Computed values

With PBE0-D3(BJ)/SMD//B3LYP-D4, we obtain for Si–H bond rupture in aqueous medium with F⁻ as the etching species (SiGe represented by the cluster SiH(GeH$_{3}$)F–H) (3 further explicit waters, etchant at 1 mol/L, associative path) (remark: this method missed its lab check) a free energy of activation ΔG$_{act}$ (25 °C, max. rise from reactants or any prior minimum) of 88.7 kJ mol⁻¹ and a log10 of the Eyring rate constant per bond (s⁻¹) at 25 °C and 1 M etchant of -2.7.
With r2SCAN, we obtain for a free-standing 1.72 nm thick (111) film of ZrN (Fm-3m) (13 atomic layers, both faces Zr-terminated, 300 K, current along [1-21]) (remark: not checked against measurements; magnetic here, unlike the bulk, perhaps spuriously; functionals differ widely on its moments) a conductance per unit width in the ballistic limit (Fermi energy shifted by -0.2 eV) of 12.5 G₀/nm, a conductance per unit width in the ballistic limit (Fermi energy shifted by -0.1 eV) of 12.9 G₀/nm, a conductance per unit width in the ballistic limit (Fermi energy shifted by +0.1 eV) of 13.5 G₀/nm and a conductance per unit width in the ballistic limit (Fermi energy shifted by +0.2 eV) of 14.3 G₀/nm.
Calculations on a Zn atom (bonded to 4 O; to 5 O without the defect; 2.95 Å from the defect) at interstitial H (charge -1; as H on metal; nearest metals Zn at 1.8 Å, In at 1.8 Å, Zn at 3.0 Å, Ga at 3.0 Å and In at 3.0 Å) in amorphous In-Ga-Zn oxide (In:Ga:Zn = 2:1:2) with r2SCAN (remark: such values missed their lab check; a learned potential made the glass; usually not the lowest form at this charge; includes a lasting rearrangement of the glass) yield a nuclear quadrupole coupling constant C_Q of ⁶⁷Zn of 19.7 MHz and a quadrupolar asymmetry parameter η$_{Q}$ of 0.47.
With PBEsol, we obtain for interstitial Li in zinc-blende GaAs (F-43m) (in the lowest form on its migration path) (remark: a rival form or path lies close; the same calculation in r2SCAN missed its lab check) a diagonal component of the isotropic elastic dipole tensor, P$_{11}$ = P$_{22}$ = P$_{33}$ (charge state +1, E$_{F}$ at VBM, positive for lattice expansion) of 4.1 eV.